strontium calcium lead oxide (SrCa2PbO) (P4/mmm) by LAK (remark: doubtful: the cell and its end members may not have kept one structure) => Sr3PbO–Ca3PbO mixing energy (Pm-3m endmembers as reference) 24.57 meV/atom